First-principles data

Compound  System  Functional  Remark  Average initial-state Ga 1s binding energy shift of the 31 atoms coordinated by 4 O, relative to the average over all Ga atoms [eV]  Average initial-state Ga 1s binding energy shift of the 28 atoms coordinated by 5 O, relative to the average over all Ga atoms [eV]
amorphous Ga-Zn oxide (Ga:Zn = 5:1)  60 Ga atoms, defect-free, quenched sample 4  DFT (r2SCAN)  not checked against measurements; a learned potential made the glass  0.02  -0.01